At the r2SCAN shifted to the HSE06 gap level, Ba3CdIrO6 (space group R-3c) shows a refractive index at 589 nm of 1.42.

According to r2SCAN shifted to the HSE06 gap, Ca(O2)Br (space group C2/m) has a refractive index at 589 nm of 1.83.

According to r2SCAN+rVV10 shifted to the HSE06 gap, AgPtH2Cl8 (space group C2/m) has a refractive index at 589 nm of 1.50.

At the r2SCAN+rVV10 shifted to the HSE06 gap level, SrAg2CuCl6 (space group P1) shows a refractive index at 589 nm of 1.35, a direct absorption at 589 nm of 14 per μm and an efficiency of an ideal solar cell 0.5 μm thick by direct absorption of 25.9 %.

At the r2SCAN shifted to the HSE06 gap level, Na5OsO6 (space group C2/m) shows a refractive index at 589 nm of 1.35.

According to r2SCAN+rVV10 shifted to the HSE06 gap, Ag3Br5 (space group P-1) has a refractive index at 589 nm of 3.24.

At the r2SCAN shifted to the HSE06 gap level, Ba5NbN4F2 (space group Amm2) shows a refractive index at 589 nm (along a) of 2.36, a refractive index at 589 nm (along b) of 2.33 and a refractive index at 589 nm (along c) of 1.98.

According to r2SCAN+rVV10 shifted to the HSE06 gap, PaSe4Br6 (space group P-1) has a refractive index at 589 nm (at 43° from c) of 1.93, a refractive index at 589 nm (at 32° from b) of 2.65 and a refractive index at 589 nm (at 39° from a) of 2.68.

According to r2SCAN+U shifted to the HSE06 gap, Ba2ZnFe2F14 (space group Pc) has a refractive index at 589 nm (at 18° from c) of 1.76, a refractive index at 589 nm (along b) of 1.52 and a refractive index at 589 nm (at 14° from a) of 1.53.

According to r2SCAN+rVV10 shifted to the HSE06 gap, K4Os2OCl10 (space group I4/mmm) has a refractive index at 589 nm of 3.59.

According to r2SCAN+U shifted to the HSE06 gap, KNi(SO4)2 (space group P-3) has a refractive index at 589 nm of 0.90.

According to r2SCAN shifted to the HSE06 gap, Na3ZrV2S6 (space group C2/m) has a refractive index at 589 nm (at 29° from a) of 2.38, a refractive index at 589 nm (nearly perpendicular to the ab plane) of 2.48 and a refractive index at 589 nm (at 30° from b) of 3.03.

According to r2SCAN shifted to the HSE06 gap, LiSr3TcO6 (space group R-3c) has a refractive index at 589 nm of 1.18.

According to r2SCAN+U shifted to the HSE06 gap, Ba3NiO4 (space group R-3) has a refractive index at 589 nm (across c) of 2.03 and a refractive index at 589 nm (along c) of 1.97.

According to r2SCAN shifted to the HSE06 gap, CuPtF6 (space group P-1) has a refractive index at 589 nm (at 6° from b) of 1.82 and a refractive index at 589 nm (at 26° from a) of 1.83.

According to r2SCAN+U shifted to the HSE06 gap, PbCo(PO4)2 (space group C2/m) has a refractive index at 589 nm (along b) of 2.00, a refractive index at 589 nm (at 37° from a) of 2.07 and a refractive index at 589 nm (at 38° from c) of 2.28.

According to r2SCAN shifted to the HSE06 gap, Ag3PdF6 (space group Fmmm) has a refractive index at 589 nm of 2.53.

At the r2SCAN+rVV10 shifted to the HSE06 gap level, K2CuAuBr6 (space group I4/mmm) shows a refractive index at 589 nm of 1.50.

According to r2SCAN shifted to the HSE06 gap, LaIr2O6 (space group P-31m) has a refractive index at 589 nm of 1.18.

At the r2SCAN+rVV10 shifted to the HSE06 gap level, RuOBrCl (space group Imm2) shows a refractive index at 589 nm of 6.81.

According to r2SCAN shifted to the HSE06 gap, Rb2Cr2NpS6 (space group C2/m) has a refractive index at 589 nm (perpendicular to the ab plane) of 2.22, a refractive index at 589 nm (along a) of 2.57 and a refractive index at 589 nm (along b) of 2.58.

According to r2SCAN+rVV10 shifted to the HSE06 gap, AuS2Br2 (space group P-1) has a refractive index at 589 nm of 2.07.

According to r2SCAN+U+rVV10 shifted to the HSE06 gap, Cs2MnInCl6 (space group R-3m) has a refractive index at 589 nm of 1.33.

According to r2SCAN+U shifted to the HSE06 gap, Tm5V2O12 (space group C2/m) has a refractive index at 589 nm of 1.59.